Relaxed structures from a DFT study of an Al vacancy near the interface of SiO2 on the polar faces of Al0.25Ga0.75N

They can include metastable forms and reference structures, such as a clean host or a free molecule. Learned potentials proposed many of the starting structures, and made any amorphous part.

A periodic cell (Al19Ga59H6N75O73Si33, charge +1), relaxed in r2SCAN:
265
Lattice="11.4786 0 0 -0.4415 11.4701 0 0.8757 -0.6175 24.9292" pbc="T T T"
N 8.497 7.217 0.511
N 2.312 8.867 0.476
N 4.652 11.096 0.643
N 9.413 4.189 0.704
N 3.301 5.734 0.736
N 0.169 6.477 0.72
N 5.426 7.96 0.725
N 6.247 4.916 0.766
N 1.902 0.435 0.904
N 7.241 1.937 0.888
N 1.046 3.412 0.865
N 10.755 9.6 0.884
N 7.779 10.363 0.884
N 10.377 1.152 0.977
N 4.156 2.706 0.994
Ga 10.299 7.741 1.242
Ga 4.106 9.333 1.248
Ga 11.171 4.727 1.339
Ga 8.038 5.443 1.253
Ga 1.932 7.057 1.276
Ga 7.22 8.553 1.337
Al 1.059 10.087 1.304
Ga 6.81 0.142 1.409
Ga 3.764 0.86 1.354
Ga 9.021 2.428 1.424
Ga 2.801 3.99 1.431
Al 5.024 6.196 1.386
Al 0.606 1.674 1.476
Ga 5.936 3.194 1.527
Al 9.475 10.878 1.485
N 8.046 5.504 3.245
N 10.281 7.755 3.228
N 1.101 10.006 3.23
N 3.763 0.856 3.347
N 0.645 1.656 3.345
N 11.2 4.725 3.287
N 5.01 6.249 3.286
N 1.991 7.045 3.271
N 7.152 8.549 3.307
N 4.129 9.278 3.278
N 6.806 0.212 3.394
N 8.996 2.461 3.372
N 5.935 3.246 3.443
N 2.826 4.01 3.371
N 9.407 10.818 3.374
Ga 1.971 0.341 3.896
Ga 10.331 1.158 3.926
Ga 4.146 2.675 3.944
Ga 1.046 3.457 3.945
Ga 9.418 4.276 3.91
Al 6.333 5.027 3.915
Al 3.27 5.766 3.91
Ga 0.178 6.518 3.876
Ga 8.519 7.275 3.9
Al 5.421 8.005 3.888
Al 2.394 8.791 3.901
Ga 10.775 9.531 3.882
Ga 7.605 10.346 3.981
Ga 4.649 11.058 3.978
Ga 7.26 1.99 4.14
N 1.998 0.341 5.845
N 6.347 5.015 5.807
N 3.229 5.748 5.814
N 5.394 7.979 5.798
N 2.413 8.764 5.832
N 10.723 9.563 5.833
N 10.278 1.145 5.861
N 4.194 2.637 5.884
N 1.014 3.446 5.877
N 9.466 4.281 5.855
N 0.189 6.483 5.853
N 8.515 7.309 5.856
N 7.358 10.371 6.033
N 4.819 10.942 6.028
Ga 8.905 2.466 6.355
Ga 6.002 3.199 6.41
Al 11.204 4.715 6.448
Al 1.93 6.984 6.428
N 6.713 -0.116 6.544
Ga 3.783 0.846 6.498
Ga 0.624 1.629 6.465
Ga 2.807 3.947 6.451
Ga 8.096 5.505 6.506
Ga 4.996 6.212 6.521
Ga 10.302 7.769 6.472
Ga 7.11 8.465 6.546
Al 4.16 9.183 6.506
Ga 1.044 10.044 6.473
Ga 9.365 10.842 6.472
N 6.732 -0.05 8.102
N 8.947 2.349 8.282
N 11.181 4.643 8.328
N 1.922 6.927 8.323
N 3.682 0.848 8.428
N 0.644 1.551 8.4
N 5.885 3.175 8.368
N 2.815 3.885 8.378
N 10.274 7.753 8.414
N 4.157 9.152 8.395
N 1.061 10.069 8.432
N 9.422 10.74 8.38
N 8.037 5.418 8.452
N 5.051 6.19 8.508
N 7.113 8.405 8.488
Ga 10.295 1.085 8.934
Ga 7.197 1.839 8.899
Al 4.127 2.645 8.908
Ga 0.113 6.439 8.947
Ga 2.351 8.713 8.946
Al 1.952 0.344 9.043
Ga 1.03 3.368 9.023
Ga 9.407 4.131 8.982
Ga 3.26 5.649 9.045
Ga 7.657 10.198 8.951
Ga 4.531 10.965 8.977
Al 6.33 4.905 9.115
Ga 8.523 7.196 9.117
Ga 10.772 9.516 9.086
Al 5.406 7.941 9.188
N 4.091 2.697 10.74
N 10.292 1.091 10.833
N 7.239 1.836 10.858
N 9.42 4.057 10.892
N 0.142 6.457 10.864
N 2.341 8.646 10.878
N 7.673 10.254 10.863
N 1.991 0.364 10.986
N 0.988 3.28 10.961
N 3.191 5.683 11.026
N 8.534 7.207 11.048
N 4.532 10.981 10.958
N 6.318 4.88 11.072
N 10.815 9.557 11.077
Al 1.859 6.91 11.229
N 5.33 8.032 11.157
Ga 6.782 0.063 11.486
Ga 3.808 0.971 11.476
Al 0.541 1.514 11.534
Al 9.002 2.321 11.501
Ga 5.824 3.03 11.535
Ga 11.184 4.633 11.504
Ga 9.414 10.809 11.52
Ga 2.745 3.846 11.644
Ga 8.159 5.365 11.648
Ga 1.171 10.031 11.59
Ga 7.208 8.5 11.673
Al 3.934 9.301 11.66
Ga 4.97 6.159 11.805
Ga 10.326 7.711 11.752
O 5.085 1.948 12.996
O 11.686 0.933 13.143
O 2.688 9.767 13.1
O 9.266 2.092 13.198
H 2.804 3.697 13.156
O 11.397 5.11 13.237
O 6.926 -0.107 13.252
H 10.549 7.835 13.262
O 8.707 5.225 13.353
O 7.528 8.888 13.429
O 4.997 5.969 13.621
O 9.072 11.01 13.686
Si 10.269 1.063 13.925
Si 7.491 10.381 14.017
Si 10.093 5.208 14.172
O 3.278 7.667 14.529
Si 5.213 2.254 14.616
O 6.399 3.384 14.734
Si 3.015 9.251 14.668
Si 4.131 6.329 14.937
O 4.415 9.991 14.91
O 3.744 2.711 15.117
O 10.157 3.961 15.187
O 2.975 5.213 15.217
O 10.109 6.521 15.155
O 5.603 0.987 15.525
O 10.603 1.429 15.459
O 6.928 10.465 15.54
O 1.156 3.19 15.65
Si 2.683 3.726 15.801
O 1.906 9.498 15.816
Si 5.377 10.894 15.848
O 7.76 5.575 15.861
Si 11.067 2.917 15.986
Si 7.124 4.061 16.034
O 5.026 6.583 16.304
Si 8.956 6.651 16.267
O 8.654 8.252 16.489
O 10.939 9.64 16.646
O 8.131 2.997 16.718
O 5.91 4.266 17.094
Si 0.984 9.372 17.167
Si 9.483 9.374 17.338
O 4.888 10.561 17.342
O 2.955 3.772 17.372
O 10.623 3.035 17.549
Si 5.581 5.759 17.632
O 8.62 10.726 17.613
O 9.468 6.166 17.726
O 1.083 7.919 17.924
Si 9.066 2.952 18.055
O 1.464 10.521 18.229
O 6.916 6.265 18.459
Si 3.125 4.597 18.73
O 4.379 5.63 18.693
O 9.873 8.887 18.84
Si 5.376 -0.468 18.9
Si 8.478 0.024 18.943
O 8.878 1.575 18.854
Si 8.427 5.768 18.906
O 8.579 4.154 19.044
O 1.823 5.524 18.981
O 4.498 0.884 19.115
O 6.906 -0.091 19.158
Si 1.385 7.05 19.289
Si 1.695 -0.384 19.752
O 3.407 3.424 19.793
O 4.451 9.721 19.79
O 2.107 1.167 19.961
O 2.61 7.794 20.037
Si 3.59 1.847 20.072
Si 9.955 9.828 20.171
O 11.196 10.852 20.157
O 8.902 6.481 20.275
O 11.576 6.879 20.284
O 8.664 10.776 20.256
Si 3.272 9.101 20.722
O 2.144 10.257 20.816
Si 10.177 7.12 21.051
O 10.035 8.714 21.321
O 4.334 1.893 21.506
O 5.799 -0.24 22.106
O 3.652 8.676 22.253
Si 5.252 1.179 22.601
O 10.088 6.476 22.573
O 5.359 4.21 23.245
O 6.148 8.679 23.214
O 11.488 4.305 23.303
O 1.558 7.348 23.273
O 10.213 1.934 23.418
O 6.448 1.955 23.389
O 8.784 4.119 23.405
O 2.761 4.731 23.357
O 7.403 6.29 23.427
O 8.224 -0.515 23.599
O 1.565 0.908 23.553
O 4.689 6.636 23.57
Si 2.713 8.408 23.564
O 8.74 8.37 23.599
Ga 6.04 10.421 23.557
Ga 7.024 3.73 23.737
Ga 1.198 5.603 23.685
Si 8.96 6.784 23.693
O 2.023 9.891 23.703
O 10.356 10.369 23.658
O 4.15 0.679 23.765
Si 10.218 3.485 23.812
Ga 11.296 0.612 23.91
Si 4.213 5.099 23.859
Si 6.155 7.269 23.87
Si 8.875 9.895 24.031
Si 2.741 -0.03 24.067
H 8.077 1.277 24.791
H 1.95 2.772 24.768
H 11.566 9.094 24.793
H 5.134 2.109 24.907

A periodic cell (Al19Ga59H6N75O73Si33, charge +1), relaxed in r2SCAN:
265
Lattice="11.4786 0 0 -0.4415 11.4701 0 0.8757 -0.6175 24.9292" pbc="T T T"
N 8.523 7.133 0.493
N 2.342 8.81 0.465
N 4.669 11.041 0.637
N 9.423 4.106 0.716
N 3.32 5.686 0.74
N 0.194 6.409 0.72
N 5.447 7.897 0.72
N 6.261 4.844 0.783
N 10.794 9.528 0.849
N 1.919 0.39 0.893
N 7.241 1.845 0.925
N 1.058 3.363 0.864
N 7.817 10.28 0.859
N 10.392 1.101 0.961
N 4.163 2.662 0.999
Ga 10.324 7.676 1.224
Ga 4.13 9.279 1.239
Ga 3.782 0.813 1.349
Ga 11.175 4.666 1.347
Ga 8.053 5.367 1.258
Ga 1.951 7.009 1.276
Ga 7.257 8.473 1.313
Al 1.092 10.037 1.28
Ga 6.843 0.018 1.41
Ga 9.024 2.348 1.442
Ga 2.808 3.948 1.438
Al 5.045 6.138 1.396
Al 9.517 10.811 1.437
Al 0.619 1.625 1.467
Ga 5.941 3.125 1.548
N 10.31 7.686 3.204
N 1.15 9.966 3.202
N 3.781 0.825 3.341
N 0.651 1.619 3.336
N 11.177 4.657 3.298
N 8.053 5.402 3.251
N 5.035 6.196 3.301
N 2.006 7.01 3.272
N 7.209 8.435 3.269
N 4.161 9.235 3.271
N 9.498 10.748 3.314
N 6.871 -0.011 3.391
N 8.959 2.347 3.409
N 2.821 3.987 3.376
N 5.944 3.146 3.478
Ga 10.843 9.458 3.845
Ga 1.981 0.305 3.882
Ga 10.347 1.083 3.919
Ga 9.397 4.162 3.933
Al 6.341 4.942 3.934
Al 3.284 5.742 3.917
Ga 0.195 6.453 3.867
Ga 8.561 7.165 3.878
Al 5.466 7.973 3.868
Al 2.432 8.761 3.894
Ga 7.203 1.768 4.04
Ga 4.125 2.648 3.965
Ga 1.042 3.414 3.952
Ga 7.769 10.172 4.03
Ga 4.662 11.024 3.978
N 1.955 0.343 5.83
N 6.32 4.954 5.83
N 3.25 5.786 5.819
N 0.215 6.427 5.844
N 8.568 7.186 5.83
N 5.479 8.077 5.779
N 2.485 8.794 5.826
N 10.834 9.471 5.792
N 10.274 1.039 5.855
N 4.057 2.701 5.898
N 0.967 3.427 5.883
N 9.399 4.135 5.884
N 4.761 11.202 6.041
N 6.983 1.643 6.051
Al 11.159 4.676 6.449
Al 1.951 7.013 6.42
Ga 10.338 7.713 6.44
Ga 7.283 8.54 6.406
Ga 9.392 10.668 6.352
Ga 3.676 0.925 6.517
Ga 0.592 1.601 6.469
Ga 8.943 2.303 6.474
Ga 5.807 3.204 6.53
Ga 2.736 4.003 6.467
Ga 8.074 5.433 6.522
Ga 5.029 6.273 6.51
Al 4.233 9.306 6.492
Ga 1.083 10.039 6.464
N 6.621 0.244 6.574
N 6.649 0.22 8.122
N 11.151 4.691 8.329
N 1.914 6.998 8.315
N 9.39 10.777 8.296
N 0.606 1.596 8.407
N 8.933 2.4 8.369
N 2.766 3.967 8.399
N 10.266 7.786 8.381
N 7.12 8.527 8.377
N 4.162 9.277 8.377
N 1.042 10.122 8.423
N 3.61 0.95 8.452
N 5.802 3.289 8.463
N 8.007 5.468 8.465
N 5.04 6.291 8.498
Ga 10.269 1.106 8.941
Ga 0.106 6.484 8.936
Ga 2.355 8.786 8.927
Ga 7.607 10.332 8.877
Ga 7.149 1.984 8.977
Al 4.058 2.732 8.972
Ga 0.992 3.417 9.035
Ga 9.391 4.191 9.011
Ga 3.248 5.729 9.044
Ga 10.742 9.554 9.044
Ga 4.485 11.101 8.986
Al 1.909 0.398 9.058
Al 6.292 5.001 9.148
Ga 8.502 7.273 9.066
Al 5.41 8.051 9.132
N 10.264 1.138 10.841
N 4.04 2.773 10.798
N 7.627 10.347 10.805
N 7.207 1.938 10.918
N 9.399 4.129 10.916
N 0.123 6.519 10.855
N 2.324 8.718 10.86
N 1.959 0.42 10.998
N 0.957 3.338 10.973
N 3.172 5.76 11.026
N 8.501 7.282 11.001
N 10.778 9.612 11.04
N 4.499 11.067 10.963
N 6.289 4.965 11.098
N 5.314 8.115 11.116
Al 1.838 6.984 11.217
Ga 6.75 0.147 11.488
Ga 3.771 1.04 11.517
Al 0.512 1.571 11.543
Al 8.982 2.39 11.52
Ga 11.163 4.701 11.515
Ga 9.375 10.86 11.5
Ga 5.783 3.116 11.578
Ga 7.184 8.584 11.621
Al 3.914 9.376 11.647
Ga 1.134 10.085 11.563
Ga 2.702 3.932 11.672
Ga 8.136 5.446 11.651
Ga 10.29 7.773 11.721
Ga 4.948 6.25 11.805
O 5.052 1.98 13.016
O 2.686 9.796 13.103
O 6.913 -0.055 13.248
O 11.679 0.999 13.156
O 9.258 2.153 13.212
H 2.743 3.821 13.189
O 11.396 5.179 13.245
H 10.497 7.895 13.234
O 8.706 5.321 13.351
O 7.529 8.951 13.378
O 4.97 6.044 13.623
O 9.062 11.065 13.668
Si 10.258 1.116 13.928
Si 7.486 10.431 13.997
Si 10.089 5.271 14.176
Si 5.194 2.279 14.634
O 3.244 7.703 14.572
O 6.378 3.417 14.736
Si 3.006 9.292 14.676
O 4.414 10.023 14.912
Si 4.115 6.373 14.955
O 3.723 2.73 15.132
O 10.143 4.009 15.177
O 2.982 5.24 15.25
O 10.109 6.569 15.175
O 5.6 1.015 15.541
O 10.583 1.474 15.466
O 6.933 10.494 15.523
O 1.138 3.238 15.658
Si 2.672 3.751 15.819
O 1.9 9.559 15.824
Si 5.384 10.919 15.848
O 7.754 5.601 15.863
Si 11.048 2.965 15.985
Si 7.112 4.09 16.035
O 5.021 6.62 16.317
Si 8.947 6.678 16.28
O 8.641 8.277 16.511
O 8.117 3.02 16.715
O 10.932 9.663 16.652
O 5.899 4.295 17.095
Si 0.979 9.392 17.172
O 4.921 10.571 17.345
O 2.946 3.767 17.39
Si 9.48 9.398 17.35
O 10.604 3.081 17.549
Si 5.567 5.784 17.639
O 8.611 10.745 17.625
O 9.455 6.182 17.736
O 1.082 7.924 17.902
Si 9.049 2.976 18.055
O 1.453 10.521 18.258
O 6.901 6.29 18.465
Si 3.122 4.598 18.745
O 4.369 5.638 18.702
O 9.883 8.914 18.849
Si 5.388 -0.465 18.904
O 8.874 1.596 18.853
Si 8.408 5.784 18.91
Si 8.481 0.044 18.958
O 8.551 4.17 19.048
O 1.817 5.526 18.986
O 4.495 0.88 19.109
O 6.91 -0.075 19.189
Si 1.379 7.057 19.271
Si 1.708 -0.385 19.784
O 3.416 3.425 19.809
O 4.463 9.714 19.781
O 2.119 1.168 19.989
O 2.602 7.806 20.016
Si 3.604 1.845 20.081
Si 9.963 9.838 20.191
O 11.216 10.846 20.213
O 8.886 6.495 20.278
O 11.566 6.894 20.26
O 8.682 10.802 20.267
Si 3.287 9.092 20.715
O 2.177 10.262 20.837
Si 10.174 7.117 21.044
O 10.023 8.708 21.329
O 4.377 1.875 21.502
O 5.809 -0.285 22.11
O 3.675 8.628 22.234
O 10.108 6.429 22.547
Si 5.274 1.139 22.603
O 6.161 8.623 23.217
O 5.379 4.149 23.259
O 11.501 4.253 23.322
O 1.591 7.288 23.268
O 6.478 1.898 23.397
O 10.219 1.881 23.402
O 8.805 4.083 23.424
O 2.782 4.665 23.36
O 7.413 6.223 23.419
O 1.574 0.849 23.539
O 8.247 -0.585 23.588
O 4.702 6.579 23.56
O 8.755 8.292 23.59
Si 2.748 8.351 23.552
Ga 6.058 10.368 23.551
Ga 1.224 5.544 23.688
Si 8.978 6.702 23.677
O 2.06 9.837 23.701
O 10.377 10.31 23.654
O 4.16 0.65 23.757
Si 10.233 3.425 23.821
Ga 7.044 3.673 23.751
Ga 11.304 0.561 23.897
Si 4.232 5.042 23.863
Si 6.17 7.209 23.865
Si 8.897 9.819 24.012
Si 2.758 -0.076 24.056
H 8.068 1.187 24.828
H 1.964 2.735 24.767
H 11.616 9.006 24.757
H 5.141 2.077 24.913

A periodic cell (Al19Ga59H6N75O73Si33, charge +1), relaxed in r2SCAN:
265
Lattice="11.4786 0 0 -0.4415 11.4701 0 0.8757 -0.6175 24.9292" pbc="T T T"
N 2.316 8.82 0.431
N 8.509 7.151 0.466
N 4.651 11.045 0.593
N 9.409 4.141 0.698
N 3.301 5.7 0.715
N 0.176 6.427 0.692
N 5.415 7.901 0.652
N 1.045 3.381 0.846
N 6.259 4.874 0.762
N 10.783 9.552 0.813
N 7.8 10.309 0.832
N 1.901 0.408 0.857
N 10.391 1.124 0.92
N 7.235 1.87 0.891
N 4.15 2.686 0.95
Ga 10.316 7.706 1.189
Ga 7.21 8.491 1.225
Ga 4.106 9.28 1.199
Ga 3.768 0.834 1.297
Ga 11.167 4.686 1.331
Ga 8.044 5.401 1.251
Ga 1.932 7.02 1.254
Al 1.08 10.057 1.257
Ga 6.813 0.049 1.38
Ga 9.026 2.371 1.403
Ga 2.797 3.959 1.421
Al 5.024 6.154 1.366
Al 9.514 10.838 1.398
Al 0.612 1.642 1.45
Ga 5.926 3.147 1.506
N 1.978 7.003 3.25
N 10.308 7.732 3.171
N 7.126 8.446 3.152
N 4.12 9.207 3.201
N 1.145 9.986 3.176
N 3.762 0.85 3.273
N 0.643 1.632 3.32
N 11.176 4.683 3.285
N 8.053 5.474 3.283
N 5.004 6.196 3.276
N 9.486 10.777 3.274
N 6.828 0.031 3.368
N 8.99 2.394 3.355
N 5.93 3.192 3.422
N 2.812 3.982 3.36
Ga 0.168 6.48 3.849
Ga 8.528 7.29 3.798
Al 5.418 7.971 3.83
Ga 10.843 9.506 3.838
Ga 7.721 10.167 3.837
Ga 1.986 0.326 3.868
Ga 10.338 1.102 3.906
Ga 4.135 2.645 3.939
Ga 1.034 3.424 3.943
Ga 9.4 4.204 3.912
Al 6.326 4.973 3.914
Al 3.258 5.734 3.901
Al 2.402 8.752 3.87
Ga 4.595 10.998 3.943
Ga 7.226 1.835 4.003
N 8.585 7.942 5.672
N 8.141 9.546 5.673
N 1.954 0.373 5.82
N 6.297 5.011 5.826
N 3.204 5.738 5.812
N 0.158 6.463 5.841
N 5.351 7.998 5.771
N 2.401 8.7 5.804
N 10.949 9.548 5.789
N 4.369 10.929 5.836
N 10.304 1.06 5.854
N 7.249 2.058 5.88
N 4.104 2.663 5.886
N 0.969 3.442 5.881
N 9.457 4.252 5.875
Al 1.91 6.975 6.422
Ga 9.554 10.699 6.44
Ga 3.727 0.859 6.495
Ga 0.614 1.616 6.475
Ga 9.001 2.35 6.477
Ga 5.859 3.158 6.514
Ga 2.759 3.947 6.464
Al 11.189 4.719 6.468
Ga 4.948 6.232 6.53
Ga 10.389 7.841 6.451
Al 4.094 9.229 6.474
Ga 1.158 10.06 6.465
Ga 7.991 5.176 6.623
Ga 6.948 8.461 6.653
N 11.184 4.679 8.35
N 1.917 6.962 8.326
N 3.668 0.899 8.447
N 0.643 1.575 8.42
N 8.991 2.395 8.391
N 2.8 3.919 8.402
N 10.275 7.782 8.395
N 4.167 9.218 8.39
N 1.082 10.102 8.438
N 9.444 10.757 8.366
N 5.854 3.248 8.463
N 8.026 5.441 8.493
N 5.038 6.25 8.524
N 7.096 8.469 8.536
N 6.763 0.117 8.585
Ga 10.309 1.093 8.985
Ga 7.207 1.931 9.02
Al 4.107 2.681 8.967
Ga 0.117 6.473 8.959
Ga 2.369 8.752 8.953
Ga 7.671 10.29 8.992
Ga 4.541 11.042 9.024
Al 1.959 0.376 9.068
Ga 1.026 3.389 9.051
Ga 9.445 4.157 9.056
Ga 3.244 5.683 9.06
Ga 8.529 7.25 9.114
Ga 10.793 9.547 9.097
Al 6.286 4.959 9.182
Al 5.375 8.003 9.223
N 4.078 2.738 10.799
N 10.294 1.117 10.886
N 0.141 6.498 10.878
N 2.35 8.683 10.887
N 7.699 10.286 10.921
N 1.987 0.399 11.014
N 7.25 1.934 10.989
N 0.982 3.313 10.993
N 9.43 4.111 10.952
N 3.186 5.724 11.045
N 8.531 7.245 11.046
N 4.512 11.025 11.036
N 6.307 4.943 11.124
N 10.825 9.585 11.089
Al 1.859 6.955 11.242
N 5.324 8.08 11.187
Ga 6.782 0.117 11.506
Ga 3.8 1.011 11.54
Ga 11.197 4.68 11.545
Al 0.546 1.544 11.575
Al 9.019 2.371 11.572
Ga 5.81 3.086 11.609
Ga 1.178 10.064 11.611
Ga 9.434 10.838 11.575
Ga 2.736 3.89 11.681
Ga 8.156 5.412 11.686
Ga 7.206 8.536 11.692
Al 3.925 9.347 11.697
Ga 4.955 6.213 11.842
Ga 10.324 7.748 11.761
O 5.059 1.975 13.043
O 2.649 9.779 13.125
O 11.713 0.956 13.19
H 2.776 3.775 13.198
O 6.951 -0.057 13.278
O 9.313 2.139 13.261
O 11.407 5.164 13.274
H 10.515 7.869 13.275
O 8.713 5.276 13.387
O 7.541 8.925 13.446
O 4.98 6.023 13.657
O 9.092 11.043 13.731
Si 10.3 1.09 13.976
Si 7.501 10.421 14.04
Si 10.101 5.251 14.207
O 3.258 7.705 14.586
Si 5.204 2.28 14.656
Si 2.997 9.29 14.693
O 6.387 3.417 14.758
O 4.401 10.041 14.896
Si 4.117 6.368 14.979
O 3.733 2.732 15.153
O 10.162 4.002 15.221
O 10.109 6.562 15.19
O 2.975 5.242 15.262
O 10.622 1.46 15.511
O 5.611 1.018 15.564
O 6.921 10.48 15.557
O 1.153 3.233 15.695
Si 2.684 3.753 15.84
O 1.898 9.559 15.841
O 7.752 5.607 15.88
Si 5.372 10.917 15.856
Si 11.066 2.958 16.028
Si 7.117 4.093 16.057
O 5.016 6.619 16.343
Si 8.947 6.681 16.293
O 8.639 8.279 16.519
O 10.924 9.669 16.645
O 8.127 3.029 16.738
O 5.905 4.297 17.118
Si 0.965 9.401 17.179
O 4.877 10.563 17.342
O 2.976 3.777 17.406
Si 9.476 9.406 17.353
O 10.612 3.076 17.588
O 8.613 10.757 17.626
Si 5.57 5.786 17.663
O 9.457 6.185 17.748
O 1.071 7.932 17.903
Si 9.053 2.981 18.082
O 1.429 10.536 18.26
O 6.905 6.297 18.481
O 4.377 5.644 18.733
Si 3.124 4.611 18.761
Si 5.365 -0.453 18.896
O 8.866 1.6 18.876
Si 8.411 5.792 18.924
O 9.886 8.926 18.851
Si 8.467 0.047 18.958
O 1.815 5.538 18.974
O 4.479 0.896 19.099
O 8.556 4.178 19.071
O 6.893 -0.066 19.157
Si 1.375 7.066 19.268
Si 1.685 -0.368 19.786
O 3.393 3.439 19.829
O 4.445 9.732 19.781
O 2.105 1.181 19.989
O 2.598 7.815 20.01
Si 3.591 1.857 20.08
Si 9.951 9.852 20.192
O 11.19 10.88 20.212
O 8.884 6.515 20.285
O 11.565 6.897 20.256
O 8.653 10.793 20.268
Si 3.27 9.106 20.711
O 2.15 10.268 20.832
Si 10.179 7.132 21.042
O 10.033 8.723 21.328
O 4.373 1.887 21.493
O 5.81 -0.272 22.076
O 3.659 8.65 22.229
O 10.114 6.444 22.542
Si 5.276 1.146 22.583
O 6.156 8.621 23.148
O 1.569 7.298 23.232
O 5.363 4.147 23.254
O 11.493 4.258 23.292
O 2.763 4.667 23.336
O 6.481 1.911 23.369
O 10.199 1.901 23.395
O 8.797 4.105 23.395
O 7.404 6.233 23.371
O 8.229 -0.576 23.548
O 1.569 0.87 23.488
O 4.681 6.578 23.504
Si 2.717 8.365 23.534
Ga 6.044 10.361 23.515
O 8.743 8.305 23.577
O 10.363 10.333 23.622
O 4.157 0.643 23.729
Ga 7.039 3.69 23.724
Ga 1.209 5.556 23.661
Si 8.965 6.712 23.652
O 2.026 9.851 23.673
Si 10.221 3.447 23.802
Si 4.211 5.048 23.838
Si 6.147 7.21 23.806
Ga 11.302 0.582 23.861
Si 2.741 -0.064 24.022
Si 8.884 9.841 23.984
H 1.95 2.755 24.749
H 11.613 9.031 24.721
H 8.065 1.208 24.794
H 5.121 2.116 24.866
